Calculated properties

r2SCAN+rVV10 gives a (011) slab of triclinic Ga₂GeO₅ (space group P1̄) an E_surf of 1.4 J m-2. DFT-r2SCAN gives the (10-12) surface of La2LuSe3 (space group P-3m1) an E_surf of 0.5 J m-2. DFT-r2SCAN gives the (311) surface of Li4MgPd6Ag4Si16 (space group F-43m) an E_surf of 1.0 J m-2. DFT-r2SCAN predicts that a (101) slab of monoclinic LaTa₃O₉ (lanthanum tantalum oxide) (space group P2₁/m) has an E_surf of 0.7 J m-2.